First-principles data

NiSn(BO3)2 (R-3) by r2SCAN+U -> elastic modulus c15 -9.0 GPa
RuGe4P4 (P1) by r²SCAN -> elastic modulus c44 82.4 GPa, elastic modulus c55 108 GPa, elastic modulus c66 98.2 GPa, elastic modulus c14 -6.4 GPa, elastic modulus c15 5.7 GPa, elastic modulus c16 8.9 GPa